## ZrNi2Si2 (I4/mmm), +1.5% uniaxial strain along [001], other dimensions held
BLYP results
D(E) averaged from about 0.2 eV below to about 0.2 eV above EF: 0.621 states/eV per atom
E(ε) − E(0): 2.264 meV per atom
applied uniaxial stress (σ > 0 for tension): 3.439 GPa

## V-Pd-Cu compound V2PdCu (P4/mmm)
vdW-DF-cx results
D(E) averaged from about 0.2 eV below to about 0.2 eV above EF: 1.054 states/eV per atom
average band velocity magnitude at EF: 3.217 10⁵ m/s

## Hf5BN4 (I4/m), at 6 GPa
r2SCAN+SOC results
D(E) averaged from about 0.2 eV below to about 0.2 eV above EF: 0.239 states/eV per atom

## Ca-Rh-Tl-Sn compound CaRh2TlSn (I4mm), at 5 GPa
r2SCAN+rVV10+SOC results
D(E) averaged from about 0.2 eV below to about 0.2 eV above EF: 0.401 states/eV per atom

## TaW2VP4 (P-6m2)
WC results
D(E) averaged from about 0.2 eV below to about 0.2 eV above EF: 0.474 states/eV per atom

## Ta2NbB4 (Immm)
r2SCAN+SOC results
D(E) averaged from about 0.2 eV below to about 0.2 eV above EF: 0.265 states/eV per atom

## titanium tin selenide (TiSnSe4) (C2/m), +1.2% biaxial strain in the (100) plane
r2SCAN+D3(BJ) results
D(E) averaged from about 0.2 eV below to about 0.2 eV above EF: 0.260 states/eV per atom
E(ε) − E(0): 1.951 meV per atom
mean in-plane stress σ∥ (positive = tensile): 1.164 GPa

## InTeS (Cmcm)
PBEsol+D3(BJ)+SOC results
D(E) averaged from about 0.2 eV below to about 0.2 eV above EF: 0.268 states/eV per atom

## Ti-Zr compound TiZr2 (I4/mmm)
WC results
D(E) averaged from about 0.2 eV below to about 0.2 eV above EF: 1.411 states/eV per atom
average band velocity magnitude at EF: 2.717 10⁵ m/s

## GaMn2C MAX phase
PBEsol results
D(E) averaged from about 0.2 eV below to about 0.2 eV above EF: 0.624 states/eV per atom
spin polarization around the Fermi energy: -21.02 %
Voigt–Reuss–Hill shear modulus: 101.6 GPa
Young's modulus (Voigt–Reuss–Hill average): 257.3 GPa
C11: 296.2 GPa
C12: 114.4 GPa

## W-Nb compound WNb (P21/m)
HSEsol results
D(E) averaged from about 0.2 eV below to about 0.2 eV above EF: 0.547 states/eV per atom
average band velocity magnitude at EF: 6.852 10⁵ m/s

## Zr-W compound ZrW (Fd-3m)
r2SCAN+SOC results
D(E) averaged from about 0.2 eV below to about 0.2 eV above EF: 1.062 states/eV per atom
average band velocity magnitude at EF: 5.203 10⁵ m/s